When Zn at an interstitial site in luzonite Ga0.75Al0.25As (chemically ordered alloy) is calculated with r2SCAN with HSE06 band edges (remark: a further charge may be stable; a lower state may be missing), the highest stable charge q is 2 e. We ran r2SCAN with HSE06 band edges on Ni incorporated on the Ga sublattice in cubic ordered Ga0.875Al0.125As (F-43m) (alloy with ordered site occupancy, 4a crystallographic site with 4 adjacent arsenic atoms, 2.46 Å away on average) (remark: this method missed its lab check) and found that its highest stable charge q is 0.00 e. We ran r2SCAN with HSE06 band edges on Sr on Zr's site in HfZrO4 (Cmmm) (remark: a further charge may be stable) and found that its highest stable charge q is 0.00 e and its lower limit of the stable charge states is -2 e. When Zr incorporated on the Ga sublattice in cubic ordered Ga0.75Al0.25P (P-43m) (chemically ordered alloy) is calculated with r2SCAN with HSE06 band edges (remark: this method missed its lab check), the highest stable charge q is 1 e and the lower limit of the stable charge states is -1 e. We ran r2SCAN+rVV10 with HSE06 band edges on Ag at an interstitial site in triclinic ordered GeSe0.75S0.25 (P-1) (chemically ordered alloy) (remark: a lower state may be missing) and found that its highest stable charge q is 1 e and its lower limit of the stable charge states is -1 e. We ran HSE06 on Br on Te's site in zinc-blende CdTe (F-43m) (remark: this method missed its lab check) and found that its highest stable charge q is 1 e and its lower limit of the stable charge states is 0.00 e. When Be incorporated on the Cd sublattice in hexagonal cadmium sulfide is calculated with DD-RSH-CAM (remark: a further charge may be stable), the highest stable charge q is 2 e and the lower limit of the stable charge states is 0.00 e. When Nb incorporated on the Zn sublattice in tetragonal ordered Mg0.5Zn0.5Se (P-4m2) (chemically ordered alloy) is calculated with r2SCAN+rVV10 with HSE06 band edges (remark: a charge may not be stable), the highest stable charge q is 3 e. When Pd incorporated on the Bi sublattice in monoclinic BiSbTe3 (P2/m) (chemically ordered alloy) is calculated with HSE06 (remark: a further charge may be stable; this method missed its lab check), the highest stable charge q is 0.00 e. We ran DD-RSH-CAM on Si incorporated on the S sublattice in cubic ordered ZnSe0.25S0.75 (P-43m) (chemically ordered alloy) (remark: a further charge may be stable) and found that its highest stable charge q is 4 e and its lower limit of the stable charge states is -2 e. We ran HSE06 on Au incorporated on the In sublattice in InN (indium nitride) (remark: this method missed its lab check) and found that its highest stable charge q is 2 e and its lower limit of the stable charge states is 0.00 e. We ran r2SCAN with HSE06 band edges on Ce incorporated on the Ta sublattice in ferroelectric lithium tantalate (remark: a further charge may be stable; not checked against measurements) and found that its highest stable charge q is 3 e and its lower limit of the stable charge states is -2 e. We ran HSE06 on Pd incorporated on the Dy sublattice in bixbyite dysprosium oxide (8a site, CN = 6 (O), d_avg = 2.28 Å) (remark: a charge may not be stable; the carriers may be the host's own; a further charge may be stable) and found that its highest stable charge q is 3 e. When Pt incorporated on the Mg sublattice in cubic ordered Mg0.25Zn0.75Se (P-43m) (chemically ordered alloy) is calculated with DD-RSH-CAM (remark: a charge may not be stable), the highest stable charge q is 2 e and the lower limit of the stable charge states is -2 e. We ran DD-RSH-CAM on Zr incorporated on the Al sublattice in magnesium aluminate spinel (Fd-3m) (remark: this method missed its lab check) and found that its highest stable charge q is 1 e and its lower limit of the stable charge states is -2 e. When Sb incorporated on the Mg sublattice in cubic ordered Mg0.75Cd0.25Te (P-43m) (chemically ordered alloy) is calculated with r2SCAN+rVV10 with HSE06 band edges (remark: a charge may not be stable), the highest stable charge q is 2 e. When Sb incorporated on the Ge sublattice in triclinic ordered GeSe0.25S0.75 (P-1) (alloy with ordered site occupancy, 2i crystallographic site with 3 adjacent sulfur atoms, 2.44 Å away on average) is calculated with DD-RSH-CAM (remark: this method missed its lab check), the highest stable charge q is 1 e and the lower limit of the stable charge states is -1 e. When Ba incorporated on the B sublattice in cubic boron arsenide is calculated with HSE06 (remark: not checked against measurements), the highest stable charge q is 1 e and the lower limit of the stable charge states is -1 e. When Co at an interstitial site in alpha-arsenic triselenide is calculated with HSE06 (remark: a lower state may be missing; a further charge may be stable; this method missed its lab check), the highest stable charge q is 2 e. We ran r2SCAN with HSE06 band edges on Te on As's site in InAl3As4 (P-43m) (an ordered alloy) (remark: this method missed its lab check) and found that its highest stable charge q is 1 e and its lower limit of the stable charge states is 0.00 e. We ran HSE06 on Al incorporated on the Pb sublattice in galena (lead sulfide) (remark: this method missed its lab check) and found that its highest stable charge q is 1 e and its lower limit of the stable charge states is 0.00 e. We ran DD-RSH-CAM on interstitial Si in Bi3SbTe6 (R-3m) (an ordered alloy) (remark: a lower state may be missing; a further charge may be stable; a charge may not be stable; this method missed its lab check) and found that its highest stable charge q is 4 e. When As incorporated on the Sn sublattice in ordered inverse spinel zinc orthostannate (P4_122) is calculated with r2SCAN with HSE06 band edges (remark: a further charge may be stable; this method missed its lab check), the highest stable charge q is 1 e and the lower limit of the stable charge states is 0.00 e. When W incorporated on the Al sublattice in cubic ordered In0.25Al0.75P (P-43m) (chemically ordered alloy) is calculated with r2SCAN with HSE06 band edges (remark: a further charge may be stable), the highest stable charge q is 2 e and the lower limit of the stable charge states is -1 e. We ran r2SCAN with HSE06 band edges on B incorporated on the Sb sublattice in cubic ordered AlSb0.125As0.875 (F-43m) (chemically ordered alloy) (remark: a further charge may be stable) and found that its highest stable charge q is 0.00 e and its lower limit of the stable charge states is -2 e. When P on Al's site in Al4Sb3As (P-43m) (an ordered alloy) is calculated with r2SCAN+rVV10 with HSE06 band edges (remark: a charge may not be stable), the highest stable charge q is 2 e. When Pt on Ga's site in GaAlSb2 (P-4m2) (an ordered alloy) is calculated with r2SCAN+rVV10 with HSE06 band edges (remark: a lower state may be missing; a further charge may be stable), the highest stable charge q is 0.00 e. We ran DD-RSH-CAM on Ru incorporated on the Ge sublattice in cristobalite-like germanium diselenide (I-42d) and found that its highest stable charge q is 1 e and its lower limit of the stable charge states is -3 e. When Zn incorporated on the Bi sublattice in orthorhombic strontium bismuth tantalate (Cmc2_1) is calculated with r2SCAN with HSE06 band edges (remark: the carriers may be the host's own; a charge may not be stable; a further charge may be stable; this method missed its lab check), the highest stable charge q is 3 e. We ran HSE06 on Nb incorporated on the Al sublattice in tetragonal ordered AlSb0.5As0.5 (P-4m2) (chemically ordered alloy) and found that its highest stable charge q is 1 e and its lower limit of the stable charge states is 0.00 e. We ran r2SCAN with HSE06 band edges on interstitial Mn in WO3 (P21/c) (remark: a lower state may be missing; a further charge may be stable) and found that its highest stable charge q is 7 e and its lower limit of the stable charge states is 1 e. We ran r2SCAN with HSE06 band edges on Li at an interstitial site in monoclinic Al7BN8 (Cm) (chemically ordered alloy) (remark: a lower state may be missing; the carriers may be the host's own; a further charge may be stable) and found that its highest stable charge q is 1 e and its lower limit of the stable charge states is 0.00 e.